Calculated properties

With SG4, we obtain for the point defect Ti_Nb in MgNbPd6 (space group P4/mmm, no. 123) (site fraction 1/4) a density of states within about 0.4 eV of the Fermi level of 0.624 states/eV per atom.

Calculations on the point defect W_Ti in TiTaCo3Cu (space group R3m, no. 160) (site fraction 1/4) with DFT-LDA yield a density of states within about 0.4 eV of the Fermi level of 1.320 states/eV per atom.

With r2SCAN meta-GGA, we obtain for the point defect La_Sr in SrIrZn2 (space group R3m, no. 160) (site fraction 1/8) (remark: doubtful) a density of states within about 0.4 eV of the Fermi level of 0.441 states/eV per atom.

With DFT-LDA, we obtain for AgAu3In8 (space group P422, no. 89) (remark: doubtful) a density of states within about 0.4 eV of the Fermi level of 0.328 states/eV per atom.